DFT results

Formula & Space group & Functional & Result \\
\hline
PtTi3N & #140 & r2SCAN & mean net atomic charge of Ti from Bader analysis 1.53 e; mean net atomic charge of Pt from Bader analysis -2.62 e; mean net atomic charge of N from Bader analysis -1.96 e \\
Al6NiLa & #123 & r2SCAN & mean net atomic charge of La from Bader analysis 1.30 e; mean net atomic charge of Ni from Bader analysis -3.18 e; mean net atomic charge of Al from Bader analysis 0.41 e \\